1. sigma-5 (210)[001] symmetric tilt grain boundary in fcc Ir with N impurity, 1 solute atom per 0.83 nm²: GGA-PBEsol (remark: the same calculation in r2SCAN missed its lab check) segregation energy from an interstitial site in bulk Ir (negative if bound) (most stable site) -1.41 eV